Simulation summary

Calculations on a neutral Pt-site vacancy in Y₅Pt₂In₄ (space group Pbam) with r2SCAN meta-GGA yield a total magnetic moment difference (cell with one vacancy minus perfect cell) of 0.00 μ_B.
Calculations on a neutral Se-site vacancy in Li₄AgGaAs₂Se (space group Cccm) with HSE06 hybrid DFT yield a total magnetic moment difference (cell with one vacancy minus perfect cell) of 0.00 μ_B.
With r²SCAN+rVV10, we obtain for a neutral Te-site vacancy in BiScTe₃ (space group R3m) a total magnetic moment difference (cell with one vacancy minus perfect cell) of 0.00 μ_B.
With r²SCAN+rVV10, we obtain for a neutral Cd-site vacancy in CdBeSe₂ (space group I-42d) a total magnetic moment difference (cell with one vacancy minus perfect cell) of 1.75 μ_B.
Calculations on a neutral Te-site vacancy in AgMgZnAlTe₄ (space group I-4) with r²SCAN+rVV10 yield a total magnetic moment difference (cell with one vacancy minus perfect cell) of 0.00 μ_B.
With HSE06 hybrid DFT, we obtain for a neutral O vacancy in ZnBeO2 (space group Pna21) a total magnetic moment difference (cell with one vacancy minus perfect cell) of 0.00 μ_B.
With r2SCAN meta-GGA, we obtain for a neutral Bi-site vacancy in mullite-type Bi₂Al₄O₉ a total magnetic moment difference (cell with one vacancy minus perfect cell) of 1 μ_B.
With r2SCAN meta-GGA, we obtain for a neutral O-site vacancy in LiScTi₂O₆ (space group R3) a total magnetic moment difference (cell with one vacancy minus perfect cell) of 0.00 μ_B.